{"formula": "GdPt2Si2", "sg": "No. 129", "xc": "r²SCAN", "density [g/cm³]": 11.57, "energy above competing phases [meV/atom]": -74, "cohesive energy [eV/atom]": 6.10, "states at Fermi level [per eV per atom]": 0.44}
{"formula": "Ge2Te3", "sg": "No. 162", "xc": "r²SCAN+rVV10", "density [g/cm³]": 5.92, "energy above competing phases [meV/atom]": 19, "cohesive energy [eV/atom]": 3.14, "states at Fermi level [per eV per atom]": 0.39}
{"formula": "Sc3SbTe2", "sg": "No. 166", "xc": "r²SCAN+rVV10", "density [g/cm³]": 5.60, "energy above competing phases [meV/atom]": -1, "cohesive energy [eV/atom]": 4.72, "states at Fermi level [per eV per atom]": 0.50}
{"formula": "Pt3Al", "sg": "No. 127", "xc": "r²SCAN", "density [g/cm³]": 17.23, "energy above competing phases [meV/atom]": -36, "cohesive energy [eV/atom]": 5.89, "states at Fermi level [per eV per atom]": 0.51, "experimental value": "Pt3Al (phase not stated): density = 17.453 g/cm³ (X-ray)"}
{"formula": "Ba2MgAsP", "sg": "No. 36", "xc": "r²SCAN", "density [g/cm³]": 4.24, "energy above competing phases [meV/atom]": 0, "cohesive energy [eV/atom]": 3.65}
{"formula": "Zr2Nb2C3", "sg": "No. 12", "xc": "r²SCAN", "density [g/cm³]": 6.95, "energy above competing phases [meV/atom]": -7, "cohesive energy [eV/atom]": 7.56, "states at Fermi level [per eV per atom]": 0.30}
{"formula": "Ca4As2O", "sg": "I-42d", "xc": "r²SCAN+rVV10", "density [g/cm³]": 2.73, "energy above competing phases [meV/atom]": 209, "cohesive energy [eV/atom]": 4.32}
{"formula": "Nb5Al", "sg": "No. 12", "xc": "r²SCAN", "density [g/cm³]": 7.69, "energy above competing phases [meV/atom]": 90, "cohesive energy [eV/atom]": 6.02, "states at Fermi level [per eV per atom]": 0.98}